Calculated properties

Calculations on one NO molecule in densified amorphous SiO2 (at one cell's bottleneck, in a ring of 9 Si and 9 O atoms, centred 2.04 Å from the nearest atom of the undisturbed glass, closest contact N to O 2.23 Å) with rev-vdW-DF2 on r²SCAN+rVV10 geometries (remark: not checked against measurements; the glass is a bond-switching model; the search can miss sites where the gas takes an electron or reacts) yield a permeation activation energy EP (maximum along the most favorable pathway through the glass, measured from the free gas) of 1.62 eV and a diffusion activation energy ED (maximum along the most favourable pathway through the glass, measured from the most stable site) of 1.71 eV.

Calculations on one CO molecule in a-SiC:H with 42 at.% H (modeled as Si₄₀C₄₄H₆₀) with PBE0-D3(BJ) on r²SCAN+rVV10 geometries (remark: not checked against measurements; the glass is a bond-switching model; for the intact gas, which may also react with the glass; in some cells a lower path may be missing) yield a median permeation activation energy EP (5 cells, maximum along the most favorable pathway through the glass, measured from the free gas) of 1.65 eV and an activation energy for diffusion, from the most stable site to the top of the easiest path through the glass (median of 5 cells) of 1.52 eV.

Calculations on one H2O molecule in porous OSG (SiCOH) network of composition Si₂₇C₁₈O₄₅H₅₄ with three Si atoms for every two methyl groups (at one supercell's bottleneck, with a closest H–O contact of 1.98 Å and its centre 2.07 Å from the nearest atom of the empty host) with r²SCAN on r²SCAN+rVV10 geometries (remark: the same calculation in r2SCAN+rVV10 missed its lab check on average over such films; the glass is a bond-switching model) yield a permeation activation energy EP (maximum along the most favorable pathway through the glass, measured from the free gas) of -0.21 eV and a diffusion activation energy ED (maximum along the most favourable pathway through the glass, measured from the most stable site) of 0.12 eV.

With r²SCAN on r²SCAN+rVV10 geometries, we obtain for one H2 molecule in hydrogenated amorphous silicon nitride (a-SiN:H, 20 at.% H, Si₄₄N₆₂H₂₆ supercell) (at the bottleneck of one simulation cell, in a ring of 10 Si and 10 N, centered 1.52 Å from the nearest atom of the unperturbed glass, shortest contact H–H 1.73 Å) (remark: not checked against measurements; the glass is a bond-switching model) a permeation activation energy EP (maximum along the most favorable pathway through the glass, measured from the free gas) of 0.70 eV and a diffusion activation energy ED (maximum along the most favourable pathway through the glass, measured from the most stable site) of 0.67 eV.

Calculations on one Xe atom in non-crystalline Si₄O₅N₂ with PBE0-D3(BJ) on r²SCAN+rVV10 geometries (remark: not checked against measurements; a learned potential made the glass) yield a median permeation activation energy EP (5 cells, maximum along the most favorable pathway through the glass, measured from the free gas) of 4.44 eV and an activation energy for diffusion, from the most stable site to the top of the easiest path through the glass (median of 5 cells) of 4.47 eV.

With PBE0-D3(BJ) on r²SCAN+rVV10 geometries, we obtain for one CO molecule in organosilicate glass (SiCOH) with CH3/Si = 1 (Si₂₂C₂₂O₃₃H₆₆ model) (at one supercell's bottleneck, with a closest O–H contact of 2.34 Å and its centre 1.76 Å from the nearest atom of the empty host) (remark: not checked against measurements; the glass is a bond-switching model) a permeation activation energy EP (maximum along the most favorable pathway through the glass, measured from the free gas) of 0.18 eV and a diffusion activation energy ED (maximum along the most favourable pathway through the glass, measured from the most stable site) of 0.44 eV.

With rev-vdW-DF2 on r²SCAN+rVV10 geometries, we obtain for one triplet O2 molecule in carbon-doped oxide (SiCOH) with one CH3 for every three Si (amorphous Si₃₀C₁₀O₅₅H₃₀ model) (single-cell bottleneck, ring: 8 Si + 8 O, centre to nearest atom of unperturbed glass: 1.38 Å, shortest contact: O–H 2.36 Å) (remark: not checked against measurements; the glass is a bond-switching model; the search can miss sites where the gas takes an electron or reacts) a permeation activation energy EP (maximum along the most favorable pathway through the glass, measured from the free gas) of 0.54 eV and a diffusion activation energy ED (maximum along the most favourable pathway through the glass, measured from the most stable site) of 0.75 eV.

With r²SCAN on r²SCAN+rVV10 geometries, we obtain for one triplet O2 molecule in amorphous silicon oxycarbide with 9% C and no H (modelled as Si42C10O64) (at one cell's bottleneck, in a ring of 6 Si, 1 C and 5 O atoms, centred 1.7 Å from the nearest atom of the undisturbed glass, closest contact O to O 2.31 Å) (remark: not checked against measurements; the glass is a bond-switching model; the search can miss sites where the gas takes an electron or reacts) a permeation activation energy EP (maximum along the most favorable pathway through the glass, measured from the free gas) of 2.42 eV and a diffusion activation energy ED (maximum along the most favourable pathway through the glass, measured from the most stable site) of 2.52 eV.

Calculations on one H2O molecule in hydrogenated amorphous silicon carbonitride (a-SiCN:H, 39 at.% H, Si₃₆N₂₂C₂₈H₅₄ cell) (at the migration bottleneck of one glass model, centred 1.94 Å from the nearest atom before gas insertion, tightest contact 1.90 Å from guest H to host H) with PBE0-D3(BJ) on r²SCAN+rVV10 geometries (remark: not checked against measurements; the glass is a bond-switching model; for the intact gas, which may also react with the glass) yield a permeation activation energy EP (maximum along the most favorable pathway through the glass, measured from the free gas) of 0.01 eV and a diffusion activation energy ED (maximum along the most favourable pathway through the glass, measured from the most stable site) of 0.65 eV.

Calculations on one Ne atom in amorphous SiOCN (hydrogen content 11 at.%, cell composition Si₄₀O₄₀N₁₈C₁₀H₁₄) (at the diffusion bottleneck of one supercell, ring containing 11 Si, 2 C, 2 N and 7 O, centred 2.25 Å from the nearest atom of the undistorted network, closest approach Ne···H 2.30 Å) with r²SCAN+rVV10 (remark: not checked against measurements; the glass is a bond-switching model; the top is approximate, as no saddle converged) yield a permeation activation energy EP (maximum along the most favorable pathway through the glass, measured from the free gas) of -0.04 eV, a diffusion activation energy ED (maximum along the most favourable pathway through the glass, measured from the most stable site) of 0.09 eV and a ZPE correction to the activation energy of permeation of 0.02 eV.

Calculations on one triplet O2 molecule in non-crystalline HfSiO₄ (bottleneck of one supercell, Hf4Si2O6 ring, centered 1.99 Å from the nearest atom of the pristine host, shortest guest–host distance 2.45 Å for O···O) with PBE0-D3(BJ) on r²SCAN+rVV10 geometries (remark: not checked against measurements; a learned potential made the glass; the search can miss sites where the gas takes an electron or reacts) yield a permeation activation energy EP (maximum along the most favorable pathway through the glass, measured from the free gas) of 1.15 eV and a diffusion activation energy ED (maximum along the most favourable pathway through the glass, measured from the most stable site) of 1.37 eV.